DFT results

Calculations on rutile NbO2 (space group P42/mnm) with DFT (r2SCAN) yield a D(E) averaged from about 0.4 eV below to about 0.4 eV above E_F of 0.432 states/eV per atom.